Computed values

With r2SCAN molecular dynamics, we obtain for the recoil ejection of F from the surface of initially bare α-Al2O3(0001), then modified (added HF: 0.7 per nm²) (one trajectory with 8.389 eV imparted along the outward normal to the topmost atom, F, held to the surface by 1 F-Al bond, 1.37 nm² surface cell at 0 K) (remark: the fragment may still share charge with the slab where its flight was stopped) a restoring force on F at 6.05 fs of 3.96 eV/Å, a restoring force on F at 13.03 fs of 3.07 eV/Å, a restoring force on F at 19.8 fs of 2.28 eV/Å, a restoring force on F at 28.77 fs of 1.53 eV/Å and a restoring force on F at 39.27 fs of 0.76 eV/Å.